Within PBEsol+SOC, S3 Se1 V1 W1 [P3m1] (+0.5% biaxial strain in the (0001) plane) is found to have a mean density of states in a window of roughly ±0.2 eV centred on E_F of 0.372 states/eV per atom, a maximum atom-resolved spin moment of 0.679 μ_B and a largest single-atom μ_orb (magnitude) of 0.005 μ_B.